α-cristobalite SiO2(101) with 4.9 single silanols per nm², reaction O-SiH(NMe2)2* + O3 → O-SiH(NMe2)(NMeCH2-OOOH)* (oxidant's insertion; following O-H* + SiH(NMe2)3 → O-SiH(NMe2)2* + HNMe2; the grafted Si is bonded to one O of the surface), 1.63 nm² cell by rev-vdW-DF2//r²SCAN+rVV10 (remark: not checked against measurements; an electron probably moves on adsorption; the surface has already gained unpaired spins) => adsorption energy before reaction (negative if bound) -0.49 eV
amorphous oxide with a metal composition of In:Ga:Zn = 2:1:3, In atom (bonded to 6 O; 3.07 Å from the defect) at interstitial H (charge -1; as H on metal; nearest metals Zn at 1.6 Å, Zn at 1.7 Å, In at 2.9 Å, In at 3.1 Å and Zn at 3.3 Å) by HSE06 on r²SCAN geometries (remark: such values missed their lab check, which had only other elements; a learned potential made the glass; usually not the lowest form at this charge) => ¹¹⁵In NMR quadrupolar coupling parameter C_Q -89 MHz
otherwise H-passivated (111) surface of Si, band of the antisymmetric Si-Cl stretch of Cl bonded to Si (one mode per cell) at the reacting site after the step SiH2Cl2(g) → SiHCl2* + H* (at two neighbouring top atoms (bare Si and bare Si)), 1.2 nm² cell by r²SCAN+rVV10 (remark: the product may have lower forms) => harmonic vibrational wavenumber ν̃ 557 cm⁻¹
surface decomposition of SiI2OCH3* to SiIOCH3* + I* on the Si termination of TaSi2(10-12) by RPBE//rev-vdW-DF2 => ETS − EIS, with the adsorbed reactant as initial state 0.30 eV
amorphous oxide with a metal composition of In:Ga:Zn = 3:1:2, Ga atom (neighbours O at 1.83, 1.84, 1.87 and 1.89 Å; nearest metal Ga at 2.78 Å), defect-free, quenched sample 6 by DFT-r2SCAN (remark: not checked against measurements; a learned potential made the glass) => initial-state chemical shift of the Ga 1s binding energy from its mean in the defect-free film 0.08 eV
W(110) (clean surface), MoCl5 adsorbed on a full inhibitor layer of butanoic acid (bound by nPrCOOH → C4H7O* + O* + ½ H2; 4.0 per nm²), 1.48 nm² cell by transition-state theory on optB88-vdW//r²SCAN+rVV10 (remark: not checked against measurements; with estimated vibrations) => kB T² d ln k_des/dT for molecular desorption at 400 °C 1.29 eV, log10 of the first-order rate constant for molecular desorption in s⁻¹ at 250 °C 6.3, log10 of the first-order rate constant for molecular desorption in s⁻¹ at 400 °C 9.1, log10 of the first-order rate constant for molecular desorption in s⁻¹ at 550 °C 10.8
the gas-phase dissociative ionization e⁻ + SiH2(OEt) → SiH(OEt) + H⁺ + 2 e⁻ by r²SCAN-D4//ωB97X-D3(BJ) (remark: not checked against measurements) => thermochemical threshold Eth(0 K) 16.15 eV
perovskite SrHfO3 with 1 Al for Hf and 1 interstitial H in 8 formula units, lowest arrangement found, stress-free, space group P1 by r²SCAN+rVV10 (remark: not checked against measurements) => ECoN(Hf) 5.9, greatest distance of any Hf atom from its ideal site 0.09 Å, average length of the bonds to aluminum 1.957 Å, shortest Al–X bond (X = any bonded atom) 1.921 Å, ECoN(Al) 6, greatest distance of any Al atom from its ideal site 0.03 Å